Simulation summary

| compound | space group | system | theory | remark | result |
|---|---|---|---|---|---|
| Mn3AlB4 | Pmmm | - | r2SCAN meta-GGA | doubtful: the cells may be in different spin or electronic states, so their differences needn't come from the stated change | D(E) averaged from about 0.4 eV below to about 0.4 eV above E_F 0.353 states/eV per atom; electron spin polarization in an energy window around E_F 14.57 %; maximum spin magnetic moment on a single atom 2.130 μB |
| TiS | No. 187 | I_S defect, 1/27 substitution | MS0 | - | D(E) averaged from about 0.4 eV below to about 0.4 eV above E_F 0.267 states/eV per atom |